Simulation summary

| Crystal | System | Functional | Remark | Smallest-magnitude principal value of the ⁹¹Zr hyperfine tensor [MHz] | Intermediate-magnitude principal value of the ⁹¹Zr hyperfine tensor [MHz] | A(⁹¹Zr) principal value (largest in magnitude) [MHz] |
|---|---|---|---|---|---|---|
| m-ZrO2 | complex of N replacing O and F replacing O (N(O)–F(O)), charge -1, spin 1/2, on the O site with 4 Zr at a mean 2.21 Å and the O site with 3 Zr at a mean 2.09 Å, about C1 symmetry, nucleus: Zr with 7 O at 2.05 to 2.30 Å, 3.3 Å from the atom with the most spin | DFT-HSE06 | hardly checked against measurements for such a metal; much of the isotropic part may be the PAW potential's error; the isotropic part is numerically unsure by about 3 MHz; the orbital term is left out, and may be large; the isotropic part lacks core polarization | 9.48 | 13.6 | 16.5 |